Calculated properties

Task: estimate the r2SCAN result for Al4PAs2Sb [I-42m] (+3% uniaxial strain along [100], other dimensions held).
Answer: average nearest-neighbor distance ⟨d_NN⟩ 2.461 Å, minimum first-shell distance around P 2.407 Å and longest P–neighbour distance in the first coordination sphere 2.407 Å